First-principles data

RbBa3SbO6 (R-3c) was studied in DFT-r2SCAN, where its zz component of the O electric-field-gradient tensor in its principal axis system equals 8.66 ×10²¹ V/m², its EFG asymmetry parameter η at the O site equals 0.20, its size of the O NMR quadrupolar coupling CQ equals 5.36 MHz and its highest O NQR frequency equals 1.59 MHz.

Within GW (G0W0@r²SCAN), ordered CuIn₀.₅Al₀.₅S₂ (I4̄2m) is found to have a quasiparticle weight at the valence band maximum of 0.71 and a QP renormalization factor Z_CBM of 0.79.

CaIr₂Al₂ (P4/nmm) was studied in DFT-r2SCAN, where its bare Drude plasma energy equals 3.97 eV, its minimum Drude plasma frequency over polarization directions equals 2.61 eV, its energy of the lowest plasmon mode equals 17.53 eV, its αs (opaque sample) equals 40 %, its daylight transmittance of a 10 nm film equals 21 % and its width of the photon-energy range with hyperbolic dispersion equals 0.00 eV.

Within DFT-r2SCAN, Y₄ScIn₂ (R3̄m) is found to have a mean Bader basin volume V_Bader of Y of 22.7 Å^3, a mean Bader basin volume V_Bader of Sc of 18.0 Å^3 and a mean Bader basin volume V_Bader of In of 45.8 Å^3.

SrBiF₅ (C2/c) was studied in DFT-r2SCAN, where its electron effective mass m* equals 1.40 m0.

Within r²SCAN+U, AlCrTaO₆ (P4₂nm) is found to have a V/N of 10.0 Å^3/atom.

SrCu₂Ag (R3m) was studied in DFT-r2SCAN, where its L* (CIELAB colour) equals 81, its color coordinate a* equals 3, its CIELAB b* equals 6 and its chroma C* equals 7.

Within DFT-r2SCAN, LaIrSi₂ (Cmcm) is found to have a product of resistivity and electron mean free path along the least favourable axis of 46.5 ×10⁻¹⁶ Ω m².

C₁₇H₁₂MnNO₄ (P1̄) was studied in r²SCAN+rVV10, where its calculated bandgap energy equals 2.42 eV.

Within DFT-r2SCAN, PdAuGa₄ (P4/mmm) is found to have an ε2^inter(0.5 eV) of 47, an ε2^inter(0.75 eV) of 36, an ε2^inter(1 eV) of 27, an ε2^inter(1.25 eV) of 18, an ε2^inter(1.5 eV) of 14 and an ε2^inter(2 eV) of 12.

MgAl₂SiN₄ (I4̄2m) was studied in DFT-r2SCAN, where its r2SCAN gap without SOC equals 3.81 eV.

Within DFT-HSE06, Ba3Sr5Mo8O24 (P222) is found to have a largest unsigned sphere-projected magnetic moment among molybdenum sites of 0.95 μB.

Within DFT-r2SCAN, PtCuZn (Imm2) is found to have a C11 of 290 GPa, a C12 of 131 GPa, a C13 of 114 GPa, a C22 of 207 GPa, a C23 of 176 GPa and a C33 of 284 GPa.

Within r²SCAN+U shifted to the HSE06 gap, β-Sr₂CrO₄ is found to have a refractive index na at 589 nm of 1.95, an index of refraction along b at a wavelength of 589 nm of 1.94 and a real part of the refractive index for E ∥ c at 589 nm of 1.94.

MnFe₃ (Pm3̄n) was studied in r²SCAN + SOC, where its orbital moment per Mn atom (M ∥ a) equals 0.004 μB and its orbital moment per Fe atom (M ∥ a) equals 0.042 μB.

Li₃ReH₆ (Cmc2₁) was studied in DFT-HSE06, where its calculated bandgap energy equals 2.53 eV.